According to HSE12, a Mg2LaZn2(100) slab [No. 139] (4.3 Å film) has a theoretical energy gap of 0.00 eV.

At the HSE level, a (10-10) film of AuCu5 (about 12 Å thick ({11-20} on the underlying hexagonal axes), with Ag for the outermost Cu) shows a theoretical energy gap of 0.00 eV.